{"formula": "adsorbed BCl3 on a hydroxylated α-Al2O3(0001) slab with 5.1 terminal OH and 5.1 bridging OH per square nanometre", "case": "coverage 0.73 per nm², reacted: split into BCl2 (on O) and Cl (on Al), 1 B-Cl bond opened", "xc": "RPBE-D3//r2SCAN+rVV10", "remark": "not checked against measurements; other products may be lower", "reactive adsorption energy E_ads vs. gas-phase adsorbate (more negative = stronger binding) [eV]": -1.93}
{"formula": "MoF6 adsorbed on hydroxylated monoclinic HfO2(001), with 7.6 bridging OH per nm²", "case": "coverage 0.95 per nm², reacted: split into MoOF5 (with O from the surface, on Hf) and F (on Hf), 1 Mo-F bond opened", "xc": "ωB97M-V//r2SCAN+rVV10", "remark": "not checked against measurements; other products may be lower", "reactive adsorption energy E_ads vs. gas-phase adsorbate (more negative = stronger binding) [eV]": -3.29}
{"formula": "B2H6 on fluorinated r-TiO2(110) with terminal and bridging F densities of 5.2 and 5.2 nm⁻²", "case": "coverage 0.87 per nm², reacted: split into B2H5F (with F from the surface, unbound) and HF (with F from the surface, unbound), 1 B-H bond opened", "xc": "rev-vdW-DF2//r2SCAN+rVV10", "remark": "not checked against measurements; electrons probably enter the slab's conduction band, so it's sensitive to the cell and method; depends on the slab's thickness; the surface is metastable, as it has a lower form; other products may be lower", "reactive adsorption energy E_ads vs. gas-phase adsorbate (more negative = stronger binding) [eV]": -1.13}
{"formula": "phenol adsorbed on bare monoclinic ZrO2(-111)", "case": "coverage 0.75 per nm², reacted: split into C6H5O (on Zr) and H (on O), 1 O-H bond opened", "xc": "HSE06-D3//r2SCAN+rVV10", "remark": "other products may be lower", "reactive adsorption energy E_ads vs. gas-phase adsorbate (more negative = stronger binding) [eV]": -2.30}
{"formula": "WCl5 adsorbed on low-cristobalite SiO2(101) with a surface Si–CH3 density of 4.9 nm⁻²", "case": "coverage 0.61 per nm², reacted: split into WCH3Cl4 (with CH3 from the surface, unbound) and Cl (on Si), 1 W-Cl bond opened", "xc": "ωB97M-V//r2SCAN+rVV10", "remark": "not checked against measurements; other products may be lower", "reactive adsorption energy E_ads vs. gas-phase adsorbate (more negative = stronger binding) [eV]": -0.62}
{"formula": "Sn(NMe2)4 adsorbed on Ge(100)-(2×1), with one H on each dimer atom", "case": "coverage 0.78 per nm², reacted: SnC8H25N4 (with H from the surface, on Ge)", "xc": "ωB97M-V//r2SCAN+rVV10", "remark": "not checked against measurements; other products may be lower", "reactive adsorption energy E_ads vs. gas-phase adsorbate (more negative = stronger binding) [eV]": -1.63}
{"formula": "O2/β-Si3N4(0001) with 6.0 nm⁻² Si–H and 6.0 nm⁻² NH", "case": "coverage 0.67 per nm², reacted: O2H (with H from the surface, on Si)", "xc": "RPBE-D3//r2SCAN+rVV10", "remark": "not checked against measurements; other products may be lower", "reactive adsorption energy E_ads vs. gas-phase adsorbate (more negative = stronger binding) [eV]": -2.13}
{"formula": "adsorption of HBr on fluorinated wurtzite ZnO(0001) carrying 5.6 bridging F per square nanometre", "case": "coverage 0.92 per nm², reacted: split into Br (on Zn) and H (on O), 1 Br-H bond opened", "xc": "HSE06-D3//r2SCAN+rVV10", "remark": "not checked against measurements; the slab has an unscreened polarization field", "reactive adsorption energy E_ads vs. gas-phase adsorbate (more negative = stronger binding) [eV]": -1.70}
{"formula": "Cl2 on the bare In0.5Ga0.5As(110) surface", "case": "coverage 0.69 per nm², reacted: split into Cl (on In) and Cl (on As), 1 Cl-Cl bond opened", "xc": "r2SCAN+rVV10", "remark": "this method missed its lab check; the alloy is an ordered stand-in; other products may be lower", "reactive adsorption energy E_ads vs. gas-phase adsorbate (more negative = stronger binding) [eV]": -3.37}
{"formula": "XeF2 adsorbed on the clean Al(111) surface", "case": "coverage 0.91 per nm², reacted: split into Xe (unbound) and 2 × F (on Al), 2 Xe-F bonds opened", "xc": "vdW-DF2", "remark": "the same calculation in r2SCAN+rVV10 missed its lab check", "reactive adsorption energy E_ads vs. gas-phase adsorbate (more negative = stronger binding) [eV]": -7.48}
{"formula": "SiMe3(NHSiMe3) adsorbed on bare rutile SnO2(110)", "case": "coverage 0.78 per nm², reacted: split into SiC3H10N (on O) and SiC3H9 (on O), 1 Si-C and 1 Si-N bonds opened and 1 C-N bond formed", "xc": "r2SCAN+rVV10", "remark": "not checked against measurements; electrons probably enter the slab's conduction band, so it's sensitive to the cell and method; depends on the slab's thickness; other products may be lower", "reactive adsorption energy E_ads vs. gas-phase adsorbate (more negative = stronger binding) [eV]": -3.06}
{"formula": "ZnEt2 adsorbed on GaN(0001), with three F for every four top Ga atoms", "case": "coverage 0.95 per nm², reacted: split into ZnC2H5 (on F) and C2H5 (on Ga), 1 Zn-C bond opened", "xc": "RPBE-D3//r2SCAN+rVV10", "remark": "not checked against measurements; the slab has an unscreened polarization field; other products may be lower", "reactive adsorption energy E_ads vs. gas-phase adsorbate (more negative = stronger binding) [eV]": -2.71}